DFT results

[HSE06] theta-Al2O3 (C2/m, No. 12), pair made of Mg replacing Al and N replacing O (Mg_Al–N_O), charge +1, spin 1/2, on the O site with 3 Al at a mean 1.83 Å and the Al site with 6 O at a mean 1.93 Å, about C1 symmetry, nucleus: O with 1 N at 1.38 Å and 2 Al at 1.86 to 2.23 Å, 1.38 Å from the atom with the most spin: Fermi contact hyperfine coupling a_iso of ¹⁷O = -22.8 MHz, anisotropic ¹⁷O hyperfine coupling constant b (A∥ = a + 2b) = -36.0 MHz, nuclear quadrupole coupling constant of ¹⁷O = -11.8 MHz, quadrupole asymmetry parameter = 0.18, net spin within the atom's Voronoi cell = 0.192 electrons, site-projected net spin of s character (PAW sphere) = 0.004 electrons